Computed values

[r²SCAN] Co2H in Pn-3m: formation energy = 0.22 eV atom⁻¹